First-principles data

Q: What does mBEEF give for Al3Co2Ta (P4/mmm, No. 123)?
A: The near-Fermi-level density of states (DOS, window half-width ≈ 0.2 eV) is 0.451 states/eV per atom.

Q: What does r2SCAN give for HfMnCoRh (F-43m) (+0.5% uniaxial strain along [001])?
A: The near-Fermi-level density of states (DOS, window half-width ≈ 0.2 eV) is 0.315 states/eV per atom, the Fermi velocity averaged over the Fermi surface is 4.756 10⁵ m/s, the DOS spin polarization near E_F is 67.34 %, the largest single-site spin moment (m_max) is 3.849 Bohr magnetons, the strain energy E_s is 0.111 meV/atom and the uniaxial stress σ (positive in tension) is 0.526 GPa.

Task: estimate the PBEsol result for Al3Cu2 (P-3m1, No. 164) (biaxial ε_∥ = -1.6%, (10-10) plane).
Answer: near-Fermi-level density of states (DOS, window half-width ≈ 0.2 eV) 0.257 states/eV per atom, strain energy E_s 4.734 meV/atom and half-trace of the in-plane stress tensor (compression negative) -3.307 GPa

Task: estimate the HISS+SOC result for GaIn2Zn2Ge (P1, No. 1) (biaxial ε_∥ = -0.8%, (001) plane).
Answer: near-Fermi-level density of states (DOS, window half-width ≈ 0.2 eV) 0.293 states/eV per atom